First-principles data

Formula & Functional & Distance to the nearest Pd atom (at the easiest hop's saddle) [Å] & Height above the clean surface's outermost atom (at the easiest hop's saddle) [Å] & Bader charge (at the easiest hop's saddle) [e] & Magnitude of its Hirshfeld spin moment (at the easiest hop's saddle) [μB] \\
\hline
a single Rh adatom on Pd(100) & PBEsol & 2.38 & 1.72 & 0.11 & 1.18 \\